formula, symmetry, case, theory, minimum direct energy gap Eg from HSE06-based G₀W₀ [eV], minimum direct gap minus fundamental gap (G0W0 on HSE06) [eV]
BePdW₂O₈, P4₂/m, start: HSE06, G0W0 from HSE06, 5.07, 0.00
Sc₂Ge₂TeF₁₃, P1̄, start: HSE06, G0W0 from HSE06, 4.43, 0.00
NaTlBr₂F₂, R3̄m, -, G0W0 from HSE06, 3.51, 0.00
CsCl-type CsAu, Pm-3m, start: HSE06, G0W0 from HSE06, 3.03, 0.68
InGa₃Te₈Cl₁₂, R32, start: HSE06, G0W0 from HSE06, 2.90, 0.06
AgInF4, R-3m, -, G0W0 from HSE06, 4.95, 0.00
B₂S₃, I2₁3, -, G0W0 from HSE06, 3.69, 0.60
Zr₂PNO₅F₆, I4₁md, start: HSE06, G0W0 from HSE06, 6.39, 0.00
Cs₅Li₃Al₆TiF₃₀, Cm, start: HSE06, G0W0 from HSE06, 10.34, 0.02
Rb4SeS3, Cmmm, start: HSE06, G0W0 from HSE06, 4.13, 0.09
(NO2)Zr6(SO4)5F15, P1, start: HSE06, G0W0 from HSE06, 6.82, 0.01
Rb₃SeS₂, Immm, start: HSE06, G0W0 from HSE06, 4.18, 0.24